Calculations on Mo(CO)6 adsorbed on a full inhibitor layer of acetic acid (bound by AcOH + OH* → C2H3O2* + H2O; 3.4 per nm²), less one molecule per cell, on non-crystalline SiO2 with 4.1 surface OH groups per square nanometer (1.45 nm² cell) with ωB97M-V//r2SCAN+rVV10 (remark: not checked against measurements; one patch of a glass that a learned potential made; the slab has a lower form) yield a molecular adsorption energy (negative if bound) of -0.68 eV.